Computed values

| crystal | space group | system | theory | result |
|---|---|---|---|---|
| ScV$_{3}$O$_{9}$ | C2/m, #12 | - | r2SCAN+U | net magnetic moment μ 0.00 μB/atom |
| SrY2ThTe6 | C2/m | element: Te | r2SCAN+rVV10 | surface tellurium vacancy formation energy 3.81 eV |